First-principles data

We ran MACE-MPA-0 (machine-learned potential) on zincblende ZnO and found that its bulk modulus is 129 GPa. When ZnO (wurtzite, P63mc) is measured, the bulk modulus is 142.4 GPa.
When ZnCdHfGeO6 in R3 is calculated with DFT (LDA) (remark: doubtful: it includes the strain energy of another functional's geometry), the energy of formation is -2.47 eV per atom.